Computed values

According to optPBE-vdW, Ta3Nb3W4Mo4 (Cmmm, orthorhombic) (remark: doubtful: it includes the strain energy of another functional's geometry) has an alloy formation enthalpy from the Fmmm parent compounds Ta3W2Mo2 and Nb3W2Mo2 of -1.440 meV atom⁻¹.